compound  symmetry  case  method  remark  result
protactinium tetrachloride  I4₁/amd  (001) surface plane, 9.4 Å thick layer  DFT-PBEsol  -  highest spin magnetic moment among all atomic sites 0.973 Bohr magnetons
LiRuBi₂O₆  P2₁/c  -  vdW-DF2  not the ground state; doubtful: the moment doesn't fit the electron count, so bands are partly filled on this k-mesh  highest spin magnetic moment among all atomic sites 1.683 Bohr magnetons
NaNiSO4F  C2/c  -  r2SCAN+rVV10  not the ground state  highest spin magnetic moment among all atomic sites 1.731 Bohr magnetons
Cs₂MnSnTe₄  Fddd  (001) surface plane, 12.7 Å thick layer  DFT-PBEsol  -  highest spin magnetic moment among all atomic sites 4.234 Bohr magnetons
Mg6TiO8  Fm-3m  neutral Ti interstitial, 30-atom cell  DFT (r2SCAN)  -  highest spin magnetic moment among all atomic sites 1.086 Bohr magnetons
LiRaFeF₆  P312  (112̄0) surface plane, 5.3 Å thick layer  DFT-PBEsol  -  highest spin magnetic moment among all atomic sites 3.947 Bohr magnetons
MgMoF₆  C2/m  atomically thin sheet, 2L  vdW-DF-C09  -  highest spin magnetic moment among all atomic sites 1.584 Bohr magnetons
SrV₃O₈  C2/m  (110) surface plane, 4.7 Å thick layer  rev-vdW-DF2+SOC  -  highest spin magnetic moment among all atomic sites 0.863 Bohr magnetons; highest atom-resolved orbital moment m_L in absolute value 0.050 Bohr magnetons
Sb₂VO₅  P1̄  -  DFT (r2SCAN)  -  highest spin magnetic moment among all atomic sites 0.997 Bohr magnetons
LuWO₄  P2/c  rhenium substituting for tungsten, site fraction 1/4  DFT-PBEsol  doubtful: differences from other cells or methods may come from unequal k-meshes, smearings or other settings  highest spin magnetic moment among all atomic sites 1.242 Bohr magnetons
BaVNiP₂  I4̄m2  (100) surface plane, 7.7 Å thick layer  hybrid DFT (HSE06)  -  highest spin magnetic moment among all atomic sites 1.845 Bohr magnetons
layered perovskite Sr₂VO₄  -  -  rev-vdW-DF2  doubtful: differences from other cells or methods may come from unequal k-meshes, smearings or other settings  highest spin magnetic moment among all atomic sites 0.732 Bohr magnetons